TASK predicts that interstitial O near the interface of SiO2 on Si(111) (0.6 Å into the Si from interface 1, bonded to 2 Si at charge 0, bonded to 2 Si at charge -2) (remark: one site in one model; one charge is only metastable; its rebonding leaves an atom further out short of a bond; the same calculation in HSE06 missed its lab check) has an E$_t$ − E$_v$ (0/-1), Si of 3.63 eV.
HSE06 gives interstitial H near the interface of HfO$_2$/SiO$_2$ on Si(110) (1.2 Å into the Si from interface 1, the upper (110) face of Si against SiO2, bonded to 1 O at charge +1, bonded to 1 Si at charge -1) (remark: one site in one model; its depth differs with its charge; this method missed its lab check) an E$_t$ − E$_v$ (+1/-1), Si of 1.00 eV, an E$_{CBM}$(Si) − ε(+1/-1) of 0.12 eV, a (+1/-1) charge transition level above the a-SiO$_2$ VBM of 4.54 eV, a depth of the (+1/-1) defect level below the conduction band edge of amorphous SiO$_2$ of 2.93 eV, a (+1/-1) charge transition level above the a-HfO$_2$ VBM of 3.86 eV and a depth of the (+1/-1) defect level below the conduction band edge of amorphous HfO$_2$ of 1.70 eV.
HSE06 predicts that an O-vacancy–2H complex near the interface of a Si$_4$O$_5$N$_2$ overlayer on Si(001) (1.5 Å into the amorphous Si4O5N2 from interface 1) (remark: one site in one model; one charge is only metastable; its depth differs with its charge; this method missed its lab check) has an E$_t$ − E$_v$ (+1/0), Si of -1.34 eV.
TASK gives substitutional N on the Si site with added H near the HfO$_2$/Si(001) interface (8.2 Å into the Si from interface 2, the lower (001) face of Si against HfO2) (remark: one site in one model; one charge is only metastable; the same calculation in HSE06 missed its lab check) an E$_t$ − E$_v$ (+2/+1), Si of -0.52 eV.